First-principles data

formula	space group	system	functional	remark	relaxation energy in charge state 0, from the equilibrium geometry of charge state -1 [eV]	Huang–Rhys factor S for relaxation in charge state 0 from the geometry of charge state -1
monoclinic HfO2	P21/c	Sc on Hf's site, net spin 1 μB at charge 0 and 0 μB at charge -1	hybrid DFT (HSE06)	the same atoms are lower as another defect; from an extrapolated curve; such values missed their lab check	1.03	30